crystal  symmetry  theory  SrHBr–SrHCl mixing energy (P4/nmm endmembers as reference) [meV atom⁻¹]
Sr2H2BrCl  P4mm  PET-OMat-S (machine-learned potential)  4.436